First-principles data

formula & space group & system & theory & remark & result \\
\hline
Ta₂AlC & P6₃/mmc, no. 194 & Clᵢ migration, transition state (highest barrier) for 3D diffusion, Cl surrounded by 3 Ta, host C off its lattice positions & r²SCAN & - & Bader charge of Cl -1.06 e; Bader volume of Cl 15.7 Å³ \\
clean NiSi(010) surface (indexed in Pnma with b as the shortest axis) & - & Cl atom (bonded to W, and to Si of the surface; one of 2 alike) of intact adsorbed WCl5, areal coverage of 0.89 per square nanometer & r2SCAN on r2SCAN+rVV10 geometries & the thin slab distorts; the surface is metastable, as it has a lower form; at best metastable, as a reacted form is lower & Bader charge of Cl (ground state) -0.68 e; Bader charge of Cl (with the core hole, counting its charge) -0.09 e; adsorbate's gain of Bader electrons with the core hole (which overstates the charge transfer) 0.55; range of the initial-state Cl 2p3/2 shifts over the like atoms (highest less lowest) 0.18 eV \\
Ir(111), with a quarter layer of O in fcc hollows (2×2) & - & Cl atom (bonded to 3 Ir of the surface) of reacted SOCl2 (split into ClOS (on Ir and O) and Cl (on Ir)), coverage 0.98 per nm² & r2SCAN on r2SCAN+rVV10 geometries & other products may be lower & Bader charge of Cl (ground state) -0.32 e; Bader charge of Cl (with the core hole, counting its charge) 0.04 e; adsorbate's gain of Bader electrons with the core hole (which overstates the charge transfer) 0.69 \\
uncovered (111) face of aluminum & - & Cl atom (bonded to Al of the surface; one of 2 alike) of intact adsorbed Si2Cl6, areal coverage of 0.91 per square nanometer & r2SCAN on r2SCAN+rVV10 geometries & partly dissociated, with a bond stretched by over 18%; at best metastable, as a reacted form is lower & Bader charge of Cl (ground state) -0.78 e; Bader charge of Cl (with the core hole, counting its charge) -0.12 e; adsorbate's gain of Bader electrons with the core hole (which overstates the charge transfer) 0.44 \\
bare C54-phase TiSi₂(001) & - & Cl atom (bonded to Mo) of intact adsorbed MoCl5, areal coverage of 0.64 per square nanometer & r2SCAN on r2SCAN+rVV10 geometries & the thin slab distorts; the surface is metastable, as it has a lower form; at best metastable, as a reacted form is lower; a charge-transfer final state, so the main line may lie higher & Bader charge of Cl (with the core hole, counting its charge) 0.02 e; adsorbate's gain of Bader electrons with the core hole (which overstates the charge transfer) 0.78 \\
Mo(110)/a-Al₂O₃/Mo(110) MIM structure with 6.2 added oxygen atoms per nm² & - & added Cl atom (bonded to 2 Al at 2.22 to 2.49 Å and 1 Mo at 2.48 Å; 2.2 Å into the amorphous Al2O3 from the electrode's outer plane) at interstitial Cl (2.2 Å into the amorphous Al2O3 from the electrode's outer plane) in a stack & r²SCAN & one small model of the interface; the stack has a lower, rebuilt form; includes a wider rearrangement of the stack & Bader charge of Cl (ground state) -0.85 e; gain of electrons on the atom with a core hole (in the bands within about 1 eV of the Fermi level) 0.00 \\
uncovered (0001) face of cobalt & - & Cl atom (in Cl4W; bonded to W, and to Co of the surface; one of 2 alike) of reacted WCl6 (split into Cl4W (on Co) and 2 × Cl (on Co)), areal coverage of 1.19 per square nanometer & r2SCAN on r2SCAN+rVV10 geometries & other products may be lower & Bader charge of Cl (ground state) -0.54 e; Bader charge of Cl (with the core hole, counting its charge) -0.01 e; adsorbate's gain of Bader electrons with the core hole (which overstates the charge transfer) 0.82 \\
hydroxylated monoclinic HfO2(-111), with 2.3 terminal OH and 2.3 bridging OH per nm² & - & Cl atom (in CH3Cl2Si; bonded to Si; accepting an H bond from O) of reacted SiMeCl3 (split into CH3Cl2Si (on Hf and O) and Cl (on Hf)), coverage 0.76 per nm² & r2SCAN on r2SCAN+rVV10 geometries & other products may be lower & Bader charge of Cl (ground state) -0.76 e; Bader charge of Cl (with the core hole, counting its charge) 0.02 e; adsorbate's gain of Bader electrons with the core hole (which overstates the charge transfer) 0.14 \\
OH-terminated anatase TiO₂(001) (4.7 terminal OH nm⁻²) & - & Cl atom (bonded to Zr, and to Ti of the surface; one of 3 alike) of intact adsorbed ZrCl4, areal coverage of 0.78 per square nanometer & r2SCAN on r2SCAN+rVV10 geometries & the real surface's full reconstruction is left out & Bader charge of Cl (ground state) -0.65 e; Bader charge of Cl (with the core hole, counting its charge) 0.03 e; adsorbate's gain of Bader electrons with the core hole (which overstates the charge transfer) 0.28; range of the initial-state Cl 2p3/2 shifts over the like atoms (highest less lowest) 0.19 eV \\
Si(100)-(2×1), with one OH and one H on each dimer, and every OH on the same side of the row & - & Cl atom (bonded to Si of the surface) of reacted PCl3 (split into Cl2P (on Si) and Cl (on Si)), coverage 0.85 per nm² & r2SCAN on r2SCAN+rVV10 geometries & the surface is metastable, as it has a lower form; other products may be lower & Bader charge of Cl (ground state) -0.77 e; Bader charge of Cl (with the core hole, counting its charge) -0.05 e; adsorbate's gain of Bader electrons with the core hole (which overstates the charge transfer) 0.23 \\
O-terminated TiN(111) (1 ML of O on the sites of the next N layer, with H on one third of the O atoms) & - & Cl atom (bonded to Ta, and to Ti of the surface) of intact adsorbed TaCl5, areal coverage of 1.08 per square nanometer & r2SCAN on r2SCAN+rVV10 geometries & an idealized termination; a bond of the surface opens & Bader charge of Cl (ground state) -0.59 e; Bader charge of Cl (with the core hole, counting its charge) 0.01 e; adsorbate's gain of Bader electrons with the core hole (which overstates the charge transfer) 0.77 \\
CoSi & P2₁3, no. 198 & Cl interstitial, lowest-energy site, Cl coordinated by 2 Co and 2 Si, host Si pushed off lattice sites & r²SCAN & - & Bader charge of Cl -1.05 e; Bader volume of Cl 12.9 Å³ \\
monoclinic ZrO2 & P21/c & Cl on O's site next to La on Zr's site, charge +2, on the O site with 3 Zr at 2.05 to 2.16 Å, atom: Cl with 2 O at 1.81 to 2.05 Å, 3 Zr at 2.51 to 3.23 Å and 1 La at 2.85 Å, part of the defect & r²SCAN & - & Bader charge of Cl (ground state) 0.01 e \\
bare alpha-Al₂O₃ (0001) & - & Cl atom (bonded to P; one of 3 alike) of intact adsorbed PCl3, areal coverage of 0.73 per square nanometer & r2SCAN on r2SCAN+rVV10 geometries & at best metastable, as a reacted form is lower; less sure, as electrons probably drifted into a level that the hole pulls down & Bader charge of Cl (with the core hole, counting its charge) 0.10 e; adsorbate's gain of Bader electrons with the core hole (which overstates the charge transfer) 0.19 \\
α-cristobalite SiO2(101) with 4.9 single silanols per nm² & - & Cl atom (in Cl3V; bonded to V; accepting an H bond from O; one of 2 alike) of the adsorbed product of the step O-H* + VCl4 → O-VCl3* + HCl, coverage 0.61 per nm² & r2SCAN on r2SCAN+rVV10 geometries & the product may have lower forms & Bader charge of Cl (ground state) -0.53 e; Bader charge of Cl (with the core hole, counting its charge) 0.09 e; adsorbate's gain of Bader electrons with the core hole (which overstates the charge transfer) 0.20 \\
bare AlN(101̄0) surface & - & Cl atom (in Cl3Si; bonded to Si, and to Al of the surface; Cl-Si 2.14 Å, Cl-surface Al 2.42 Å) of the adsorbed product of the step Si2Cl6 → SiCl3* + SiCl3* (SiCl3 = trichlorosilyl), areal coverage of 1.08 per square nanometer & r2SCAN on r2SCAN+rVV10 geometries & the product may have lower forms & Bader charge of Cl (ground state) -0.80 e; Bader charge of Cl (with the core hole, counting its charge) -0.08 e; adsorbate's gain of Bader electrons with the core hole (which overstates the charge transfer) 0.18 \\
clean β-Si₃N₄(0001) surface & - & Cl atom (bonded to Si, and to Si of the surface; Cl-Si 2.34 Å, Cl-surface Si 2.24 Å) of intact adsorbed SiHCl3, areal coverage of 0.67 per square nanometer & r2SCAN on r2SCAN+rVV10 geometries & the surface is metastable, as it has a lower form; at best metastable, as a reacted form is lower & Bader charge of Cl (ground state) -0.73 e; Bader charge of Cl (with the core hole, counting its charge) -0.04 e; adsorbate's gain of Bader electrons with the core hole (which overstates the charge transfer) 0.25 \\
clean (100) facet of the cubic polymorph of TaN (distorted structure) & - & Cl atom (bonded to Mo, and to Ta of the surface; Cl-Mo 2.42 Å, Cl-surface Ta 2.40 Å) of intact adsorbed MoOCl4, areal coverage of 0.65 per square nanometer & r2SCAN on r2SCAN+rVV10 geometries & the thin slab distorts; the surface is metastable, as it has a lower form; partly dissociated, with a bond stretched by over 18%; at best metastable, as a reacted form is lower & Bader charge of Cl (ground state) -0.55 e; Bader charge of Cl (with the core hole, counting its charge) -0.02 e; adsorbate's gain of Bader electrons with the core hole (which overstates the charge transfer) 0.66 \\
W(110) surface with a 1/2 ML (2×1) oxygen overlayer in threefold sites & - & Cl atom (in Cl3Ti; bonded to Ti, and to 2 W of the surface) of the adsorbed product of the step TiCl4 → TiCl3* + Cl*, areal coverage of 0.88 per square nanometer & r2SCAN on r2SCAN+rVV10 geometries & the product may have lower forms & Bader charge of Cl (ground state) -0.59 e; Bader charge of Cl (with the core hole, counting its charge) -0.04 e; adsorbate's gain of Bader electrons with the core hole (which overstates the charge transfer) 0.59 \\
clean hexagonal La₂O₃(0001) & - & Cl atom (bonded to Hf) of intact adsorbed HfCl4, areal coverage of 0.83 per square nanometer & r2SCAN on r2SCAN+rVV10 geometries & a little less sure, as it converged slowly & Bader charge of Cl (with the core hole, counting its charge) 0.07 e; adsorbate's gain of Bader electrons with the core hole (which overstates the charge transfer) 0.16 \\